Computed values

Crystal; Theory; Remark; ΔE_seg (reference: most stable solute site in bulk Al, negative = segregation favored) [eV]
Si GB diffusion, Σ5 (001) twist boundary in fcc Al; GGA-PBEsol; the same calculation in r2SCAN missed its lab check; -0.20